Calculated properties

Q: What does an optimally tuned hybrid (PBE-based, with a spin-orbit correction) give for ZnMoO4 (zinc molybdenum oxide) (space group P2/c)?
A: The min. direct gap minus E_g (optimally tuned hybrid DFT) is 0.03 eV.

Q: What does an optimally tuned hybrid (PBE-based, with a spin-orbit correction) give for Ag4SiO4 (space group P4_2/n)?
A: The min. direct gap minus E_g (optimally tuned hybrid DFT) is 0.57 eV.

Q: What does an optimally tuned hybrid (PBE-based) give for λ-PrBO3 (remark: 4f levels left out)?
A: The min. direct gap minus E_g (optimally tuned hybrid DFT) is 0.00 eV, the tuned short-range Hartree–Fock exchange fraction is 32.0 % and the spread Ω of the Wannier function used in the optimal tuning is 1.11 Å².

Task: estimate the an optimally tuned hybrid (PBE-based, with a spin-orbit correction) result for SrBiSbO6 (space group P312).
Answer: min. direct gap minus E_g (optimally tuned hybrid DFT) 0.14 eV

Q: What does an optimally tuned hybrid (PBE-based) give for perovskite HoScO3 (remark: 4f levels left out)?
A: The min. direct gap minus E_g (optimally tuned hybrid DFT) is 0.02 eV, the tuned short-range Hartree–Fock exchange fraction is 27.1 % and the spread Ω of the Wannier function used in the optimal tuning is 1.20 Å².

Q: What does an optimally tuned hybrid (PBE-based, with a spin-orbit correction) give for La2Sn2SiO9 (space group C2/m)?
A: The min. direct gap minus E_g (optimally tuned hybrid DFT) is 0.21 eV.

Q: What does an optimally tuned hybrid (PBE-based, with a spin-orbit correction) give for orthorhombic BaZn2As2?
A: The min. direct gap minus E_g (optimally tuned hybrid DFT) is 0.00 eV.

Task: estimate the an optimally tuned hybrid (PBE-based, with a spin-orbit correction) result for CaGeO3 wollastonite.
Answer: min. direct gap minus E_g (optimally tuned hybrid DFT) 0.13 eV

Task: estimate the an optimally tuned hybrid (PBE-based, with a spin-orbit correction) result for orthorhombic BaCO3 (space group Pnma).
Answer: min. direct gap minus E_g (optimally tuned hybrid DFT) 0.00 eV

Task: estimate the an optimally tuned hybrid (PBE-based, with a spin-orbit correction) result for CuIn2S3I (space group Cm).
Answer: min. direct gap minus E_g (optimally tuned hybrid DFT) 0.00 eV

Q: What does an optimally tuned hybrid (PBE-based, with a spin-orbit correction) give for Mg2CdWO6 (space group R3)?
A: The min. direct gap minus E_g (optimally tuned hybrid DFT) is 0.18 eV.

Task: estimate the an optimally tuned hybrid (PBE-based, with a spin-orbit correction) result for Ca3Ga2Ge4O14 (space group C2).
Answer: min. direct gap minus E_g (optimally tuned hybrid DFT) 0.00 eV